First-principles data

According to OFR2, Pb<sub>3</sub>Ge<sub>2</sub>S<sub>3</sub>Se<sub>2</sub> (space group R3m) has a mean electron mass of 0.19 electron masses.
At the r²SCAN+SOC level, HfV2O (space group Cmmm) shows a net moment of 0.2 μB per atom.
According to MACE-MPA-0 (machine-learned potential), SiC (space group P4<sub>2</sub>/mnm) (+0.8% biaxial strain in the (001) plane) has an energy relative to the unstrained cell of 1.974 meV/atom and a mean in-plane stress, positive in tension of 3.555 GPa.
According to DFT (PBEsol), PtCu<sub>2</sub>In (space group P4/mmm) has a volume of 14 Å³ per atom.
According to hybrid DFT (HSE06), Ni<sub>7</sub>Al (space group I4/mmm) (-1.5% biaxial strain in the (100) plane) has a computed band gap of 0.0 eV.
At the CAM-B3LYP level, AgBiF4 (space group I41/amd) (+1.6% biaxial strain in the (001) plane) (remark: without LO-TO splitting) shows a top optical phonon of 423 cm⁻¹.
At the DFT (PBEsol) level, K2CsNbO4 (space group I-4) shows a lowest optical phonon at the zone centre (negative if imaginary) of 56.53 cm⁻¹, a mean electronic relative permittivity of 2.725, a long-wavelength refractive index (mean over directions) of 1.651 and a birefringence (extraordinary less ordinary index) of 0.038.
According to DFT (r2SCAN), Rb<sub>2</sub>ScInI<sub>2</sub>Br<sub>4</sub> (space group P-1) has a mean electronic relative permittivity of 3.768 and a long-wavelength refractive index (mean over directions) of 1.941.